First-principles data

When ramsdellite MnO2 [Pnma] is calculated with revTPSS, the net magnetization is 0.00 Bohr magnetons per atom.
When AgCo [R-3m] is calculated with DFT-PBEsol, the net magnetization is 0.86 Bohr magnetons per atom.
We ran DFT (LDA) on rutile VO2 [P42/mnm] (-2.4% biaxial strain in the (110) plane) and found that its net magnetization is 0.28 Bohr magnetons per atom.
When Co7Ge2Si2 [P3m1] is calculated with optB88-vdW, the net magnetization is 0.13 Bohr magnetons per atom.
We ran revPBE on Fe2MnNiB2 [Fmm2] and found that its net magnetization is 1.01 Bohr magnetons per atom.
When Ni2SeO [P4/mmm] (at 2.5 GPa) is calculated with DFT-PBE (remark: doubtful), the net magnetization is 0.30 Bohr magnetons per atom.
We ran DFT-PBE on Ga3V2As3 [R32] and found that its net magnetization is 0.20 Bohr magnetons per atom.
When Fe2Co2N [P4/mmm] (at 7.5 GPa) is calculated with DFT-PBE, the net magnetization is 1.56 Bohr magnetons per atom.